| Formula | Space group | Case | Theory | K_0 [GPa] |
|---|---|---|---|---|
| SnGeS2 | R3m, rhombohedral | - | PET-OMAD-S (machine-learned potential) | 50 |
| PbSi11 | P3m1, trigonal | using the GeSi11 cell parameters | PBEsol | 103 |
| AlLiTe2 | R-3m, rhombohedral | - | SevenNet-l3i5 (machine-learned potential) | 36 |
| NbScBa4Se8 | C2/m, monoclinic | - | PET-MAD-S 1.6 (machine-learned potential) | 47 |
| ZrHf2CN2 | C2/m, monoclinic | ordered C2/m structure | PET-OMAD-S (machine-learned potential) | 241 |
| Ge3S2Se | P-3m1 | - | PBEsol | 70 |
| Hf3Zr2C2N3 | Cm | - | PET-OMAD-S (machine-learned potential) | 237 |
| AlGaAs2 | Pmn2_1, orthorhombic | using the GaAlP2 cell parameters | PBE | 107 |
| ZnGeN2 | R3m, rhombohedral | - | PET-OMat-S (machine-learned potential) | 142 |
| Mo3Ti | R-3m, rhombohedral | - | MACE-MPA-0 (machine-learned potential) | 249 |
| VCd2AsO7 | C2/m, monoclinic | C2/m-type order, 100% pairs of dissimilar atoms | SevenNet-0 (machine-learned potential) | 85 |
| Ni4GeSi3 | Pm | - | MACE-MPA-0 (machine-learned potential) | 157 |